Computed values

According to PET-OMat-S (machine-learned potential), the (001) surface of Au5Sn4 (I4/m) (8.1 Å film) has a surface energy γ of 0.48 J/m².
According to WC, the phosphorus pentabromide (001) surface (No. 57) (film thickness 8.4 Å) (remark: doubtful: it includes the strain energy of another functional's geometry) has a surface energy γ of 0.11 J/m².
According to DFT-PBEsol, the HgZn4S3Te2 (010) surface (No. 8) (film thickness 8.1 Å) has a surface energy γ of 0.30 J/m².
According to DFT-PBEsol, the (010) surface of Pb3Sn2S5 (C2/m) (8.2 Å film) has a surface energy γ of 0.31 J/m².
According to hybrid DFT (HSE06), the La8CuSn2 (010) surface (No. 2) (film thickness 6.4 Å) (remark: doubtful: it includes the strain energy of another functional's geometry) has a surface energy γ of 0.82 J/m².
At the PET-OMat-S (machine-learned potential) level, the InAlPAs (100) surface (No. 31) (film thickness 10.2 Å) shows a surface energy γ of 0.65 J/m².
According to rVV10, the TiTaSn (001) surface (No. 139) (film thickness 21.9 Å) has a surface energy γ of 0.97 J/m².
At the hybrid DFT (HSE06) level, the Sc2HfIr2 (11-20) surface (No. 164) (film thickness 8.9 Å) (remark: doubtful: it includes the strain energy of another functional's geometry) shows a surface energy γ of 1.81 J/m².